DFT results

TiIrGe (F-43m) was studied in PET-OMAD-S (machine-learned potential), where its G_VRH equals 25.24 GPa, its E_Hill equals 72.03 GPa, its elastic stiffness coefficient c11 equals 194.7 GPa, its elastic stiffness coefficient c12 equals 148.7 GPa, its elastic stiffness coefficient c44 equals 26.85 GPa and its max. Γ phonon freq. (computed cell) equals 266.5 cm^-1.
Within rSCAN, L12 LaPb3 is found to have a DOS within ~0.4 eV of E_F of 0.568 states/eV per atom.
the cesium lead iridium hydride CsPbIrH6 (#156) was studied in optB88-vdW, where its electron band mass equals 1.03 m0.
Nb2CoIr intermetallic (#123) was studied in r²SCAN, where its DOS within ~0.4 eV of E_F equals 0.928 states/eV per atom, its max. Γ phonon freq. (computed cell) equals 266.2 cm^-1 and its mixing enthalpy with respect to P4/mmm NbIr and P4/mmm NbCo equals 3.013 meV atom⁻¹.
the tungsten niobium silicide WNbSi4 (#129) was studied in GGA-PBEsol, where its DOS within ~0.4 eV of E_F equals 0.235 states/eV per atom, its G_VRH equals 168.0 GPa, its E_Hill equals 396.6 GPa, its elastic stiffness coefficient c11 equals 338.5 GPa, its elastic stiffness coefficient c12 equals 150.3 GPa and its elastic stiffness coefficient c13 equals 104.5 GPa.
Within optB88-vdW, Mg2CdHgZnTe5 (#8) is found to have an electron band mass of 0.10 m0.
the titanium molybdenum silicide TiMo5Si4 (#123) was studied in MACE-MPA-0 (machine-learned potential) (remark: without LO-TO splitting), where its highest phonon wavenumber at q = 0 (without LO–TO splitting) equals 291 cm^-1.
Within GGA-PBEsol, InGaAs2 (I-42d) is found to have an average volume per atom of 25.3 Å3/atom.
Within GGA-PBEsol, MnNi3Ga2 intermetallic (#164) (ε_biax = +1.5% in the (0001) plane) is found to have a minimum optical phonon frequency ω_min at the Γ point (imaginary modes negative) of 93.00 cm^-1.
In4NPAs2 (#156) ((10-10) in-plane biaxial strain of +3%, no out-of-plane cell relaxation) was studied in SevenNet-0 (machine-learned potential), where its energy difference ΔE with respect to the unstrained lattice equals 14.96 meV atom⁻¹ and its average in-plane normal stress (+ tensile, − compressive) equals 3.007 GPa.
ordered Mg0.5Zn0.5Se (#115) (ε_biax = +2.25% in the (001) plane) was studied in mBEEF, where its theoretical minimum direct band gap equals 2.470 eV.
Mn2CoAl intermetallic (#216) (ε_biax = +1.5% in the (110) plane) was studied in PET-OMat-S+D3(BJ) (machine-learned potential) (remark: without LO-TO splitting), where its highest phonon wavenumber at q = 0 (without LO–TO splitting) equals 378 cm^-1.